Crystal	Space group	System	Theory	Remark	Result
In$_{2}$ScRbCl$_{6}$	R3	Pt replacing In (PtIn) (site 2 of 2), 1 in 6	PBEsol	-	total spin magnetic moment of the cell 1 μB; largest on-site spin moment 0.553 μB
SrGeF	R$\bar{3}$m	-	r2SCAN	-	CBM effective mass 0.09 m_e
RuTa$_{5}$	Cmmm	(010) slab, 6.8 Å film	r2SCAN	-	computed electronic band gap 0.00 eV
Al$_{4}$CuRuW$_{2}$	Pmm2	Zn replacing Al (ZnAl) (next to 6 Al, 2 Cu and 4 W), 1 in 16	r2SCAN	doubtful: the cells may differ in a second way, such as a distortion that only some of them made, so their differences needn't come from the stated change	density of states within about 0.4 eV of the Fermi energy 0.487 states/eV per atom
Pd$_{3}$RuSc$_{4}$	P4/mmm	Ir replacing Ru (IrRu), 1 in 4	r2SCAN	-	cell length a 3.227 angstrom; c-axis length 13.41 angstrom; average distance from the dopant site to its 8 nearest neighbors 2.774 angstrom; relative change in mean atomic volume 0.125 %
chalcopyrite ZnSnP2	I-42d	Co substituting for Sn, 1 in 8	r2SCAN	-	cell length a 5.616 angstrom; c-axis length 11.10 angstrom; average distance from the dopant site to its 4 nearest neighbors 2.221 angstrom; relative change in mean atomic volume -3.062 %
ZrCl	-	neutral antisite Cl on the Zr sublattice (ClZr) in a sheet, 36-atom cell	r2SCAN+SOC	-	density of states within about 0.4 eV of the Fermi energy 0.444 states/eV per atom
MoTa$_{5}$N$_{6}$	P31m	P replacing N (PN) (next to 5 Ta), 1 in 18	PBEsol	-	substitutional energy 4.17 eV